{"formula": "Ga2 In1 P3", "sg": "Imm2", "case": "in the unit cell of InGa2As3", "xc": "PBE0", "computed minimum direct energy gap [eV]": 2.252}
{"formula": "Al4 Mg1 O8 Zn1", "sg": "F-43m", "case": "biaxially strained by +3.6% in the (001) plane, cell otherwise fixed", "xc": "DFT (PBEsol)", "computed minimum direct energy gap [eV]": 3.782}
{"formula": "Se5 Ta1 V1", "sg": "Pm", "xc": "DFT (LDA)", "computed minimum direct energy gap [eV]": 0.424}
{"formula": "In1 N5 Sc4", "sg": "R-3m", "case": "biaxially strained by +1% in the (0001) plane", "xc": "rSCAN", "computed minimum direct energy gap [eV]": 1.853}
{"formula": "Cd1 Hg1 S2", "sg": "P-4m2", "case": "biaxially strained by -1.5% in the (001) plane", "xc": "hybrid DFT (HSE06)", "computed minimum direct energy gap [eV]": 0.910}
{"formula": "tritin tetranitride", "sg": "I-43d", "lab value": "Sn3N4 (γ, spinel, Fd-3m): band gap 1.55 eV", "xc": "DFT (PBEsol)", "computed minimum direct energy gap [eV]": 0.295}
{"formula": "Ca1 O2 Sr1", "sg": "P-6m2", "case": "+2% [1-100] uniaxial strain", "xc": "PBE0@PBE", "computed minimum direct energy gap [eV]": 5.615}
{"formula": "Pd2 S2 Se1 Te1", "sg": "Pc", "case": "+2.4% [001] uniaxial strain", "xc": "DFT (r2SCAN)", "computed minimum direct energy gap [eV]": 1.116}